{"compound": "trigonal Mo5WN6", "space_group": "P-3m1", "method": "PET-OMAD-S (machine-learned potential)", "enthalpy of formation [eV per atom]": -0.59}